## α-cristobalite SiO2(101) slab bearing 4.9 single silanols (≡Si-OH) per square nanometer of surface, band of the O-H stretch of OH bonded to Si (one mode per cell) at the reacting site after the step O-H* + SiMe3Cl → O-SiMe2Cl* + CH4, cell area 1.6 nm²
rev-vdW-DF2 results
remark: such values missed their lab check in r2SCAN+rVV10; the product may have lower forms
harmonic vibrational frequency: 3642 1/cm

## otherwise H-covered Si(001)-2×1, band of the antisymmetric Si-H stretch of SiH2 bonded to Cl and Sn (one mode per cell) at the reacting site after the step SiH2Cl2(g) → SiH2Cl* + Cl* (at the two atoms of one dimer (bare Si and bare Sn)), 2.4 nm² cell
DFT-PBEsol results
remark: the product may have lower forms
harmonic vibrational frequency: 2154 1/cm